First-principles data

InGaZnO4 (amorphous), O atom (bonded to 1 In and 2 Ga at 1.84 to 2.16 Å), pristine structure from quench run 2 by HSE06 on r2SCAN geometries (remark: such values missed their lab check; a learned potential made the glass) → ¹⁷O quadrupolar coupling constant C_Q 5.04 MHz